1. 1T-HfSe2 (P-3m1), neutral Se vacancy, under +0.8% of biaxial strain in the (0001) plane, 27-atom cell: PBE+D3(BJ) (remark: doubtful) total spin magnetic moment of the cell 0.442 Bohr magnetons, maximum local spin moment 0.035 Bohr magnetons
2. AlPO4 (I-4, tetragonal), point defect Al(P)^0, biaxial ε∥ = -1% on (001), 30 atoms/cell: PBEsol total spin magnetic moment of the cell 2 Bohr magnetons, maximum local spin moment 0.369 Bohr magnetons
3. GeC (P3m1), neutral Ge vacancy (site 4 of 5), 30-atom cell: r²SCAN (remark: doubtful: the moment doesn't fit the electron count, so bands are partly filled on this k-mesh) total spin magnetic moment of the cell 3.702 Bohr magnetons, maximum local spin moment 0.540 Bohr magnetons
4. CrMoLi4O8 (Amm2, orthorhombic), point defect V(Li)^0 (site 2 of 3), 28-atom host supercell: PBEsol total spin magnetic moment of the cell 0.963 Bohr magnetons, maximum local spin moment 0.162 Bohr magnetons
5. ordered W0.5Mo0.5O3 (P4cc, tetragonal), point defect Nb(W), 1/4 substitution: PBE (remark: doubtful) total spin magnetic moment of the cell 0.392 Bohr magnetons, maximum local spin moment 0.065 Bohr magnetons
6. NiFeMn (I4mm, tetragonal), point defect V(Mn)^0, 54-atom host supercell: r²SCAN (remark: doubtful) total spin magnetic moment of the cell 4.293 Bohr magnetons
7. ordered AlSe0.75S0.25 (P3m1, trigonal), point defect Sn(Al) (site 4 of 4), 6.25% Sn substitution: HSEsol (remark: doubtful) total spin magnetic moment of the cell 0.000 Bohr magnetons, maximum local spin moment 0.000 Bohr magnetons
8. β-GaInO3, point defect Zn(Ga), 12.5% Zn substitution: r2SCAN+rVV10 total spin magnetic moment of the cell 1 Bohr magnetons, maximum local spin moment 0.204 Bohr magnetons